{"compound": "Cu₂HfY", "space_group": "P4/mmm, No. 123", "method": "r²SCAN", "field gradient Vzz (Cu) [×10²¹ V/m²]": -1.83, "field gradient's asymmetry (Cu)": 0.00, "quadrupole coupling size (Cu) [MHz]": 9.72, "highest NQR line (Cu) [MHz]": 4.86}